compound	space group	case	functional	remark	surface energy [J/m2]
orthorhombic CoFeTaTiAs$_{2}$(021) surface	Pmn2$_{1}$	spin-restricted	DFT (PBEsol)	may be polar	2.26
monoclinic SnSi$_{9}$(041) surface	Cc	-	DFT (r2SCAN)	may be polar	1.36
orthorhombic Ge$_{4}$TeSe$_{3}$(110) surface	Pmn2$_{1}$	-	r²SCAN+rVV10	-	0.34
triclinic TaIr$_{2}$HfSr$_{4}$O$_{12}$(001) surface	P-1	-	DFT (r2SCAN)	-	1.36
hexagonal SrGa$_{12}$O$_{19}$ (strontium hexagallate)	P6$_{3}$/mmc	(10-13) facet	DFT (r2SCAN)	may be polar	1.80
ZnBe4Se5	Cmc21	(110) surface	r²SCAN+rVV10	-	0.61
tetragonal Y$_{2}$CaO$_{2}$(107) surface	I4/mmm	-	r²SCAN+rVV10	-	0.87
NiAl2GeO6	P-3m1	(10-10) surface	r²SCAN+U	-	1.31
orthorhombic Ga$_{2}$SrB$_{2}$O$_{7}$(001) surface	Cmcm	-	DFT (r2SCAN)	-	1.05
hexagonal Co$_{5}$Y(10-11) surface	P6/mmm	-	DFT (r2SCAN)	-	2.14
Rb4AsCl3	P21	(100) surface	r²SCAN+rVV10	-	0.20
monoclinic Sc$_{2}$CuCsS$_{4}$(20-3) surface	P2/m	-	r²SCAN+rVV10	-	0.47
rhombohedral TiAg$_{4}$Ge$_{3}$Te$_{8}$(12-32) surface	R-3m	-	DFT (r2SCAN)	-	0.26
ZnTiN2	Pna21	(110) surface	r²SCAN+rVV10	may be polar	2.04
K3Zn3As2P	Cmcm	(302) surface	DFT (r2SCAN)	-	0.49
KBa7V4O16TeI	Cm	(31-1) surface	DFT (r2SCAN)	-	0.47
monoclinic HfRhF$_{7}$(11-1) surface	P2$_{1}$/c	-	DFT (r2SCAN)	-	0.79
Ge2SiN4	P21/m	(001) surface	DFT (r2SCAN)	-	1.86
Sr5O2(AsO3)(AsO4)	P1	(001) surface	DFT (r2SCAN)	-	0.73
Ag20Ge10OS20	P-1	(010) surface	DFT (r2SCAN)	may be polar	0.48
MgHfGe3O9	P-1	(10-2) surface	DFT (r2SCAN)	-	1.21
orthorhombic Cu$_{3}$YS$_{3}$(021) surface	Pnma	-	DFT (r2SCAN)	-	0.49
Cd15Zn16AlPTe31	P1	(10-1) surface	DFT (r2SCAN)	-	0.28
KNa3Al4Te6	C2/m	(10-1) surface	DFT (r2SCAN)	-	0.31